FeInCl6 [P-1] by HSE06 -> ΔHf -1.07 eV/atom
MgLa2InN [P4/mmm] by LDA (VWN) -> DOS within ~0.2 eV of EF 0.395 states/eV per atom
SnMn3Nb2 [R-3m] by HSE06 -> magnetization M 2.01 μB/atom
Cu2TlCsBrCl3 [P1] by HSE06 (remark: doubtful: it relaxed to a cell whose proportions differ from the given one's by over 8%) -> computed band gap 4.19 eV
Ag2Pt3Sr [P6/mmm] by OFR2 -> ΔHf -0.43 eV/atom
PtSeO4 [I-4] by r2SCAN -> wavenumber of the lowest-lying optical phonon at the Brillouin zone centre (negative if imaginary) 162.6 cm-1
AlIn3SbAs3 [Pmm2] by MS2 (remark: doubtful: it includes the strain energy of another functional's geometry) -> ΔHf -0.24 eV/atom
Sr3CaSe8 [P2] by PBEsol -> hole effective mass (harmonic mean over directions) 0.922 m0, Voigt–Reuss–Hill shear modulus 18.56 GPa, VRH Young's modulus 48.50 GPa, largest normal-mode wavenumber at the simulation cell's Brillouin-zone center 230.9 cm-1, enthalpy of mixing ΔH_mix from the C2/c end members SrSe2 and CaSe2 3.167 meV atom⁻¹, Poisson's ratio (Voigt–Reuss–Hill average) 0.307
AlRh2Ti [P4/mmm] by HSE06 -> wavenumber of the lowest-lying optical phonon at the Brillouin zone centre (negative if imaginary) 137.2 cm-1
SrW2O6 [C2/m], -1.5% biaxial strain in the (001) plane by r2SCAN -> volume 13.8 Å³/atom
NbLaSe4 [I4_1/a] by PBEsol -> ΔHf -1.06 eV/atom
V2TaC [Cmcm] by PBEsol (remark: without LO-TO splitting) -> maximum zone-center phonon frequency (no LO-TO splitting) 581 cm-1
RuCs2ClBr5 [I4mm] by PBEsol -> volume 31.9 Å³/atom
AuZrCaLi [F-43m] by PBEsol -> polycrystalline P-wave velocity 4.052 km/s, polycrystalline transverse sound velocity 2.153 km/s, Debye temperature from elastic constants 260.8 K
CuHf2ZrN [P4/mmm] by r2SCAN -> DOS within ~0.2 eV of EF 0.411 states/eV per atom
CuIrHf [Cmcm], (010)-plane biaxial strain: +1.6% by HSE06 -> DOS within ~0.2 eV of EF 0.461 states/eV per atom, elastic strain energy 6.642 meV atom⁻¹, direction-averaged in-plane stress σip (positive for tension) 3.921 GPa
CdSnGeZnSe4 [Pm] by MACE-MPA-0 (machine-learned potential) -> Voigt–Reuss–Hill shear modulus 12.43 GPa, VRH Young's modulus 31.81 GPa, Poisson's ratio (Voigt–Reuss–Hill average) 0.279, polycrystalline P-wave velocity 2.809 km/s, polycrystalline transverse sound velocity 1.555 km/s, Debye temperature from elastic constants 170.6 K
GeZr3O8 [I-42m], using the HfZr3O8 cell parameters by r2SCAN -> computed band gap 4.46 eV
SrCr2C2 [I4/mmm], +1% biaxial strain in the (001) plane, other dimensions held by r²SCAN+rVV10 -> magnetization M 0.80 μB/atom
WV4C5 [P-6m2] by mBEEF -> DOS within ~0.2 eV of EF 0.887 states/eV per atom
MgSe [Cmc2_1] by r2SCAN -> lattice parameter a 4.223 Å, b lattice parameter 7.313 Å, unit cell dimension c 6.813 Å, ρ 3.260 g/cc, mean NN distance 2.574 Å, mean interatomic distance between magnesium and its 4 nearest neighbouring atoms 2.576 Å [experimental value: MgSe (rock salt, Fm-3m): density = 4.2 g/cm³]
L12 FePd3 [Pm-3m], +1.5% biaxial strain in the (110) plane by SevenNet-l3i5 (machine-learned potential) (remark: without LO-TO splitting) -> maximum zone-center phonon frequency (no LO-TO splitting) 222 cm-1
Cu4KP3 [R-3m] by SCAN+rVV10 -> computed band gap 0.00 eV
Al2GaAsP2 [Cm] by MGGAC -> hole effective mass (harmonic mean over directions) 0.342 m0